Relaxed structures from a DFT study of Be on In's site at the In core of the perfect 60° dislocation in InP (F-43m)

They can include metastable forms and reference structures, such as a clean host or a free molecule. Learned potentials proposed many of the starting structures, and made any amorphous part.

The defect in the dipole's cell (BeIn287P288, charge -1), relaxed in r2SCAN:
576
Lattice="19.6787 -20.5315 -0.9592 23.5939 20.5315 0.4259 0 0 16.707" pbc="T T T"
P 23.959 -3.821 -0.065
In 19.058 -2.971 -0.069
In 26.371 -2.94 -0.065
P 16.717 -3.879 0.039
P 21.725 -7.245 0.123
P 29.095 -7.181 0.134
In 24.13 -6.385 0.089
P 31.583 -3.555 0.083
P 21.507 -17.535 0.214
In 23.966 -16.659 0.206
P 24.136 -14.09 0.225
In 26.583 -13.255 0.229
P 26.645 -10.666 0.191
In 21.782 -9.808 0.2
In 29.08 -9.795 0.214
In 16.91 -6.418 0.207
In 31.521 -6.209 0.187
P 11.42 -0.634 0.238
In 16.792 -16.681 0.276
P 16.949 -14.126 0.342
In 19.343 -13.24 0.266
P 19.384 -10.682 0.263
In 14.62 -9.848 0.399
P 14.554 -7.318 0.411
In 34.206 -2.876 0.405
P 12.243 -10.711 0.539
In 12.062 -3.088 0.454
In 9.825 -6.624 0.643
P 42.127 -0.464 0.588
In 37.441 0.439 0.615
P 34.973 -0.399 0.691
P 7.411 -7.342 0.769
P 9.804 -4.134 0.802
P 37.988 2.958 0.776
In 5.355 -2.938 0.934
P 30.971 3.299 0.871
In 33.371 4.076 0.915
In 35.846 7.303 0.892
P 33.436 6.582 1.004
P 6.033 -0.449 1.143
In 1.307 0.463 1.109
In 28.704 7.292 1.112
In 31.012 10.67 1.106
In 8.566 0.383 1.164
P 9.211 2.898 1.194
P 28.628 9.831 1.202
In 11.796 3.606 1.277
In 26.526 3.876 1.286
P 11.774 6.255 1.254
P 26.326 6.423 1.306
In 14.191 7.21 1.318
P 14.21 9.827 1.255
P 21.49 9.811 1.342
In 16.648 10.673 1.324
In 23.891 10.686 1.308
P 23.952 13.245 1.348
P 16.727 13.257 1.326
In 26.349 14.141 1.3
P 16.865 2.957 1.441
P 19.121 6.389 1.381
In 21.529 7.248 1.368
In 19.174 14.093 1.368
P 19.399 16.656 1.436
P 26.543 16.693 1.397
In 21.857 17.545 1.44
P 14.926 -0.554 1.466
P 24.163 2.977 1.452
In 19.276 3.824 1.469
In 17.268 0.405 1.629
P 22.177 -0.452 1.716
P 29.325 -0.388 1.675
In 24.542 0.444 1.698
In 31.381 1.001 1.859
P 20.293 -3.843 2.039
In 22.676 -2.977 1.996
P 27.695 -3.781 2.06
In 15.504 -3.004 2.109
In 30.133 -2.849 2.104
P 25.383 -7.234 2.188
In 20.494 -6.395 2.204
In 27.805 -6.36 2.203
In 20.343 -16.662 2.309
P 20.521 -14.102 2.349
In 22.938 -13.23 2.314
P 22.995 -10.663 2.29
P 30.279 -10.721 2.315
In 25.416 -9.809 2.271
P 18.116 -7.273 2.295
P 32.732 -7.157 2.299
P 17.922 -17.57 2.356
In 15.798 -13.236 2.439
In 18.19 -9.821 2.355
P 15.808 -10.696 2.476
In 13.363 -6.48 2.513
In 35.204 -6.382 2.451
P 13.225 -3.959 2.521
P 35.39 -3.804 2.503
In 11.047 -9.912 2.644
In 37.905 -2.989 2.568
P 11.017 -7.403 2.715
P 38.544 -0.48 2.698
In 40.997 0.432 2.681
In 33.959 0.705 2.797
In 6.286 -6.45 2.875
In 8.775 -3.179 2.918
In 36.905 3.923 2.865
P 6.373 -3.913 3.002
P 34.507 3.182 2.987
P 37.006 6.45 2.966
In 29.932 4.043 3.102
In 32.255 7.37 3.109
P 2.437 -0.431 3.194
In 4.908 0.461 3.227
P 29.866 6.553 3.246
P 32.218 9.886 3.184
P 9.522 -0.734 3.284
P 5.472 2.992 3.252
In 7.985 3.796 3.278
P 8.103 6.383 3.281
In 10.569 7.188 3.329
In 13.006 10.75 3.328
In 27.459 10.698 3.299
In 13.559 0.256 3.43
P 13.141 2.841 3.388
P 27.654 3.019 3.436
P 15.455 6.37 3.423
In 25.129 7.273 3.389
P 17.865 9.81 3.418
P 25.073 9.825 3.39
In 20.287 10.664 3.432
P 27.486 13.243 3.372
In 22.783 14.11 3.444
In 15.56 3.781 3.498
In 22.93 3.842 3.527
P 22.745 6.396 3.459
In 17.88 7.233 3.46
P 20.365 13.231 3.454
P 23.007 16.668 3.521
In 25.43 17.583 3.497
P 20.541 2.972 3.572
In 28.092 0.514 3.733
P 18.551 -0.454 3.759
P 25.772 -0.462 3.821
In 20.926 0.428 3.768
P 23.943 -3.842 4.111
In 19.059 -2.971 4.107
In 26.354 -2.976 4.113
P 16.718 -3.879 4.215
P 21.717 -7.254 4.299
P 29.093 -7.183 4.309
In 24.123 -6.402 4.265
P 31.578 -3.559 4.258
P 21.504 -17.537 4.393
In 16.778 -16.682 4.448
In 23.964 -16.66 4.383
P 24.135 -14.091 4.402
In 26.582 -13.256 4.405
In 19.338 -13.243 4.442
P 19.379 -10.686 4.439
P 26.644 -10.668 4.367
In 21.778 -9.815 4.377
In 29.079 -9.798 4.39
In 16.911 -6.417 4.384
In 31.52 -6.214 4.362
P 11.419 -0.63 4.414
P 16.943 -14.128 4.517
In 14.623 -9.848 4.577
P 14.556 -7.317 4.587
In 12.063 -3.083 4.632
In 34.199 -2.875 4.58
P 12.245 -10.71 4.717
In 9.827 -6.618 4.821
P 42.124 -0.465 4.764
P 34.948 -0.386 4.847
In 37.43 0.444 4.784
P 7.412 -7.334 4.948
P 37.967 2.964 4.944
P 9.805 -4.129 4.98
In 5.356 -2.938 5.109
In 33.434 4.069 5.12
In 35.852 7.303 5.071
P 31.071 3.202 5.234
P 33.438 6.576 5.188
P 6.034 -0.45 5.32
In 8.568 0.383 5.341
In 1.306 0.461 5.286
In 28.671 7.34 5.35
In 31.019 10.68 5.288
P 9.212 2.898 5.371
P 11.775 6.255 5.431
P 14.21 9.827 5.431
P 28.623 9.868 5.389
In 11.797 3.606 5.454
In 26.465 3.876 5.521
P 26.317 6.42 5.482
In 14.191 7.21 5.495
In 21.529 7.246 5.545
P 21.491 9.809 5.519
In 16.648 10.674 5.501
In 23.892 10.686 5.485
P 23.953 13.244 5.524
P 16.727 13.258 5.503
In 19.174 14.094 5.545
In 26.351 14.137 5.473
P 14.926 -0.554 5.643
P 16.868 2.957 5.617
P 24.119 2.962 5.642
In 19.281 3.823 5.643
P 19.122 6.388 5.557
P 19.399 16.657 5.612
P 26.545 16.69 5.572
In 21.858 17.545 5.617
In 17.269 0.405 5.805
P 22.169 -0.461 5.892
P 29.317 -0.42 5.869
In 24.535 0.429 5.874
P 20.288 -3.848 6.216
P 27.684 -3.801 6.24
In 22.67 -2.986 6.174
In 31.407 0.878 6.175
In 15.505 -3.004 6.286
In 30.124 -2.885 6.285
In 25.413 -9.817 6.448
P 25.377 -7.243 6.366
In 20.491 -6.399 6.382
In 27.8 -6.377 6.381
P 17.908 -17.568 6.531
In 20.333 -16.664 6.485
P 20.516 -14.105 6.525
In 22.934 -13.235 6.49
P 22.991 -10.668 6.467
P 30.278 -10.722 6.491
In 18.189 -9.824 6.532
P 18.113 -7.276 6.473
P 32.731 -7.158 6.475
In 15.798 -13.237 6.618
In 35.203 -6.38 6.627
P 15.807 -10.697 6.654
In 13.364 -6.48 6.69
P 13.225 -3.958 6.698
P 35.388 -3.8 6.676
In 37.905 -2.986 6.743
In 11.049 -9.911 6.822
P 11.018 -7.402 6.892
P 38.535 -0.474 6.868
In 40.992 0.433 6.855
In 34.02 0.688 7.006
In 6.287 -6.446 7.054
In 8.774 -3.177 7.097
In 36.924 3.921 7.057
P 37.006 6.448 7.147
P 6.373 -3.91 7.18
P 34.53 3.169 7.2
In 32.259 7.372 7.295
P 2.438 -0.435 7.371
In 4.909 0.458 7.404
P 5.473 2.99 7.428
In 29.921 4.047 7.371
P 29.868 6.556 7.437
P 32.22 9.887 7.363
P 9.523 -0.733 7.461
In 7.986 3.795 7.454
P 8.103 6.381 7.458
In 10.569 7.187 7.506
In 13.006 10.749 7.504
In 27.452 10.715 7.493
In 13.56 0.256 7.607
P 13.144 2.841 7.565
P 27.648 3.008 7.626
P 15.456 6.37 7.6
P 22.742 6.393 7.638
In 17.882 7.231 7.637
In 25.125 7.273 7.576
P 17.866 9.809 7.595
P 25.072 9.825 7.569
In 20.289 10.663 7.609
P 20.366 13.23 7.63
P 27.484 13.255 7.554
In 22.785 14.109 7.622
In 15.564 3.781 7.676
In 22.911 3.837 7.723
P 23.008 16.667 7.698
In 25.432 17.578 7.675
P 20.528 2.967 7.755
P 18.549 -0.457 7.936
In 20.924 0.424 7.947
In 28.077 0.497 7.923
P 25.759 -0.473 8
P 23.937 -3.848 8.289
In 19.057 -2.974 8.285
In 26.349 -2.988 8.293
In 24.12 -6.407 8.443
P 16.716 -3.881 8.393
P 31.578 -3.567 8.438
P 26.643 -10.671 8.544
P 21.714 -7.257 8.477
P 29.093 -7.189 8.487
In 31.52 -6.221 8.541
P 21.504 -17.537 8.564
In 16.776 -16.683 8.634
In 23.964 -16.662 8.558
P 24.134 -14.093 8.578
In 26.581 -13.259 8.582
In 19.337 -13.245 8.619
P 19.378 -10.688 8.617
In 21.776 -9.818 8.554
In 29.079 -9.802 8.567
In 16.91 -6.419 8.562
P 11.42 -0.63 8.592
P 16.941 -14.128 8.697
In 14.622 -9.849 8.756
P 14.554 -7.319 8.765
In 12.063 -3.084 8.809
In 34.203 -2.883 8.762
P 12.244 -10.712 8.895
P 42.121 -0.464 8.937
In 9.827 -6.619 9
In 37.45 0.441 8.973
P 7.412 -7.335 9.125
P 34.979 -0.402 9.055
P 37.964 2.964 9.144
P 9.805 -4.129 9.156
In 5.355 -2.94 9.289
In 33.429 4.065 9.324
In 35.85 7.302 9.253
P 33.436 6.573 9.37
P 6.034 -0.451 9.497
In 8.568 0.382 9.519
In 1.304 0.46 9.46
P 9.211 2.897 9.548
P 31.064 3.213 9.489
In 31.018 10.679 9.47
In 11.797 3.606 9.63
P 11.774 6.255 9.607
In 28.67 7.339 9.551
P 14.209 9.827 9.608
P 28.622 9.866 9.57
In 26.472 3.872 9.724
P 19.123 6.387 9.736
P 26.317 6.416 9.662
In 14.191 7.209 9.672
In 21.531 7.244 9.727
P 21.492 9.808 9.697
In 16.647 10.674 9.676
In 23.893 10.685 9.667
P 23.953 13.243 9.703
P 16.726 13.259 9.678
In 19.174 14.094 9.72
In 26.352 14.133 9.662
P 14.926 -0.555 9.82
P 16.87 2.957 9.797
P 24.123 2.96 9.825
In 19.283 3.822 9.831
P 19.398 16.658 9.787
P 26.545 16.687 9.753
In 21.857 17.545 9.792
In 17.269 0.404 9.983
P 22.169 -0.462 10.071
P 29.311 -0.427 10.05
In 24.536 0.428 10.06
In 31.408 0.86 10.337
P 20.287 -3.849 10.394
P 27.682 -3.805 10.418
In 22.669 -2.987 10.353
P 25.376 -7.245 10.543
In 15.505 -3.005 10.463
In 30.122 -2.89 10.463
P 22.991 -10.668 10.643
In 25.413 -9.818 10.625
In 20.49 -6.401 10.56
In 27.799 -6.379 10.559
P 17.922 -17.572 10.705
In 20.343 -16.664 10.66
P 20.519 -14.104 10.701
In 22.936 -13.234 10.667
P 30.278 -10.723 10.67
In 18.187 -9.825 10.71
P 18.112 -7.277 10.651
P 32.731 -7.16 10.656
In 15.794 -13.24 10.796
P 15.805 -10.7 10.833
In 35.204 -6.385 10.805
In 13.363 -6.481 10.867
P 13.225 -3.959 10.875
P 35.39 -3.807 10.857
In 37.906 -2.99 10.921
In 11.046 -9.914 11.001
In 40.999 0.43 11.035
P 11.017 -7.404 11.069
P 38.545 -0.481 11.056
In 6.286 -6.453 11.234
In 34.015 0.69 11.193
In 8.774 -3.18 11.274
In 36.893 3.917 11.252
P 37.001 6.445 11.328
P 6.372 -3.915 11.358
P 34.491 3.176 11.422
P 2.436 -0.432 11.546
In 32.25 7.366 11.482
P 32.218 9.883 11.542
P 9.522 -0.736 11.639
In 4.908 0.46 11.58
P 5.472 2.991 11.604
In 7.985 3.795 11.631
P 8.103 6.381 11.635
P 29.864 6.549 11.627
P 13.141 2.839 11.741
In 29.943 4.033 11.67
In 10.569 7.187 11.683
P 25.073 9.822 11.748
In 13.006 10.748 11.682
In 27.463 10.689 11.69
P 27.487 13.236 11.738
In 13.558 0.254 11.784
P 27.653 3.009 11.82
P 15.455 6.369 11.777
P 22.747 6.392 11.818
In 17.88 7.232 11.814
In 25.132 7.27 11.763
P 17.864 9.81 11.77
In 20.287 10.664 11.785
P 20.364 13.231 11.805
In 22.782 14.11 11.798
P 20.546 2.972 11.939
In 15.56 3.78 11.852
In 22.938 3.838 11.92
P 23.006 16.668 11.874
In 25.429 17.582 11.85
P 18.55 -0.455 12.114
In 20.925 0.427 12.126
In 28.088 0.504 12.117
P 25.768 -0.469 12.181
P 23.94 -3.845 12.466
In 19.058 -2.972 12.463
In 26.351 -2.982 12.471
In 24.121 -6.404 12.62
P 16.717 -3.88 12.57
P 31.578 -3.563 12.616
P 21.507 -17.536 12.743
In 23.966 -16.66 12.735
P 26.644 -10.669 12.722
In 21.778 -9.816 12.731
In 29.079 -9.799 12.745
P 21.716 -7.255 12.654
P 29.092 -7.185 12.666
In 16.91 -6.419 12.739
In 31.519 -6.216 12.72
In 16.791 -16.683 12.803
P 24.135 -14.091 12.755
In 26.582 -13.256 12.759
In 19.34 -13.243 12.795
P 19.38 -10.686 12.793
P 11.419 -0.633 12.769
P 16.946 -14.128 12.872
In 14.62 -9.848 12.934
P 14.554 -7.318 12.942
In 34.201 -2.882 12.937
In 12.062 -3.088 12.986
P 12.243 -10.711 13.074
P 42.127 -0.465 13.117
In 9.824 -6.625 13.178
P 34.971 -0.407 13.237
In 37.443 0.436 13.154
P 7.41 -7.344 13.304
P 9.803 -4.134 13.334
P 37.987 2.955 13.307
In 35.845 7.304 13.432
In 5.354 -2.939 13.464
In 33.349 4.081 13.545
In 1.307 0.462 13.638
P 33.434 6.588 13.558
P 6.032 -0.45 13.673
In 8.566 0.382 13.695
P 9.21 2.897 13.724
In 31.012 10.667 13.652
In 11.796 3.605 13.807
P 11.774 6.254 13.784
P 26.324 6.415 13.839
In 14.19 7.209 13.849
In 28.71 7.272 13.795
P 14.209 9.826 13.785
P 28.632 9.817 13.764
In 23.891 10.686 13.842
In 26.349 14.139 13.832
P 30.938 3.42 13.918
P 19.121 6.388 13.911
In 21.53 7.246 13.901
P 21.489 9.81 13.872
In 16.647 10.672 13.854
P 23.952 13.245 13.878
P 16.726 13.257 13.856
In 19.174 14.093 13.897
P 26.543 16.692 13.927
P 14.925 -0.558 13.997
P 16.865 2.955 13.972
P 24.173 2.976 14.019
In 19.276 3.822 14.001
In 26.545 3.872 13.964
P 19.399 16.656 13.965
In 21.857 17.545 13.97
P 22.175 -0.455 14.247
P 29.344 -0.382 14.241
In 17.267 0.402 14.16
In 24.539 0.441 14.236
In 22.675 -2.979 14.529
P 20.292 -3.844 14.571
P 27.696 -3.783 14.594
In 15.501 -3.01 14.64
In 30.134 -2.849 14.639
In 31.353 1.043 14.585
P 25.382 -7.234 14.72
In 20.494 -6.395 14.736
In 27.804 -6.361 14.736
In 20.344 -16.662 14.838
In 22.938 -13.23 14.844
P 22.994 -10.663 14.821
P 30.278 -10.722 14.846
In 25.416 -9.81 14.803
P 18.116 -7.273 14.827
P 32.731 -7.158 14.832
P 17.923 -17.57 14.884
P 20.521 -14.102 14.878
In 18.191 -9.821 14.886
In 15.801 -13.235 14.971
P 15.811 -10.695 15.008
In 13.353 -6.492 15.044
In 35.204 -6.384 14.982
P 35.39 -3.808 15.032
P 13.222 -3.968 15.051
In 37.906 -2.991 15.098
In 11.02 -9.941 15.177
P 11.008 -7.425 15.246
P 38.55 -0.483 15.231
In 41.001 0.432 15.212
In 6.286 -6.449 15.408
In 8.774 -3.179 15.45
In 33.974 0.685 15.358
In 36.931 3.922 15.408
P 6.372 -3.912 15.534
P 37.013 6.45 15.5
P 34.552 3.159 15.552
P 2.437 -0.431 15.724
In 32.16 7.301 15.654
P 32.195 9.832 15.717
P 9.522 -0.735 15.815
In 4.908 0.46 15.757
P 5.473 2.992 15.782
In 7.985 3.796 15.808
Be 29.9 4.073 15.8
P 29.86 6.26 15.807
P 8.103 6.383 15.812
In 27.459 10.708 15.845
P 13.14 2.84 15.918
In 10.569 7.188 15.86
In 25.132 7.271 15.929
P 17.864 9.809 15.948
P 25.073 9.825 15.922
In 13.006 10.749 15.859
P 27.484 13.25 15.907
In 13.558 0.255 15.96
P 27.931 3.16 15.985
In 15.559 3.781 16.028
P 15.454 6.369 15.953
P 22.744 6.395 15.991
In 17.88 7.232 15.99
In 20.287 10.664 15.962
P 20.364 13.231 15.983
In 22.782 14.11 15.974
In 25.429 17.583 16.027
P 20.532 2.97 16.108
In 22.919 3.838 16.074
P 23.007 16.668 16.051
P 18.55 -0.455 16.29
In 20.925 0.428 16.3
In 28.097 0.62 16.266
P 25.798 -0.419 16.352
